Calculated properties

compound, symmetry, method, calculated band gap [eV]
CuSbS₃, R3̄, HSE06, 0.87